Computed values

* Y4AgGa (No. 123): r²SCAN formation energy -0.32 eV per atom
* Nb7MoC4 (No. 156): SG4 formation energy -0.53 eV per atom
* ilmenite-type CuVO3 (No. 148): BLYP formation energy -1.91 eV per atom
* Cu2MgGeSe4 (No. 121): DFT-LDA (remark: doubtful: it includes the strain energy of another functional's geometry) formation energy -0.46 eV per atom
* YAgSi (No. 189): HSE formation energy -0.68 eV per atom
* ordered Cs0.5K1.5AuBi (No. 6): GGA-PBEsol formation energy -0.39 eV per atom
* ordered MgTe0.5Se0.5 (No. 123), 3/3 superlattice: GGA-PBEsol formation energy -1.01 eV per atom
* Ta2NbSi6 (C222): r²SCAN formation energy -0.49 eV per atom
* InTl2 (No. 139): SevenNet-l3i5 (machine-learned potential) formation energy 0.00 eV per atom
* ordered Cd0.5Zn0.5Se0.5Te0.5 (No. 24): PET-MAD-S 1.6+D3(BJ) (machine-learned potential) formation energy -0.66 eV per atom
* AgCu6In (P-6m2): r²SCAN-L formation energy 0.05 eV per atom
* kesterite BeCu2SnS4: SevenNet-0 (machine-learned potential) formation energy -0.53 eV per atom
* Ag2In3Al3 (R32): HSE (remark: doubtful: it relaxed to a cell whose proportions differ from the given one's by over 8%) formation energy 0.15 eV per atom
* NbNi2 (No. 71): HSE (remark: doubtful: it includes the strain energy of another functional's geometry) formation energy -0.19 eV per atom
* ZnTiF6 (No. 2): HSE (remark: doubtful: it includes the strain energy of another functional's geometry) formation energy -3.20 eV per atom
* PbHg2ZnSe4 (No. 6): SCAN (remark: doubtful: it includes the strain energy of another functional's geometry) formation energy -0.34 eV per atom
* Na2Li2BaP2 (No. 166): r²SCAN formation energy -0.82 eV per atom
* ZrAgZn (No. 187): GGA-PBEsol formation energy -0.22 eV per atom
* ordered CdS0.8Te0.2 (No. 156): r²SCAN formation energy -0.74 eV per atom
* Ga3AlP2As2 (Amm2): r²SCAN formation energy -0.53 eV per atom
* Ba2MgInAu4Zn4 (No. 12): MACE-MPA-0 (machine-learned potential) formation energy -0.47 eV per atom
* NaZnAsO4 (No. 82): DFT-LDA (remark: doubtful: it includes the strain energy of another functional's geometry) formation energy -1.72 eV per atom
* TaSi2C3 (No. 119): HSE (remark: doubtful: it includes the strain energy of another functional's geometry) formation energy 0.07 eV per atom
* VRuCuAu (No. 47): GGA-PBEsol formation energy 0.01 eV per atom
* ordered PbGeS1.5Se0.5 (No. 166): MS2 (remark: doubtful: it includes the strain energy of another functional's geometry) formation energy -0.34 eV per atom
* ordered TaCuSiAs0.5P0.5 (No. 99): PET-OMat-S (machine-learned potential) formation energy -0.32 eV per atom
* ScInS3 (P21/m): optB88-vdW formation energy -1.44 eV per atom
* NiTe2 (Pa-3): r²SCAN formation energy -0.17 eV per atom; vs measured: NiTe2 (P-3m1): formation enthalpy = -21 kcal/mol, or -0.304 eV/atom (298 K)
* WHf2S2Se4 (C2): rVV10 formation energy -0.99 eV per atom
* CsCN (Pmmn): GGA-PBEsol formation energy -0.24 eV per atom; vs measured: CsCN (Pm-3m): formation enthalpy = -27 kcal/mol (298 K)
* C40 TaGe2 (P6422): OFR2 formation energy -0.21 eV per atom
* Cu3PSe4 (No. 215): TM formation energy -0.01 eV per atom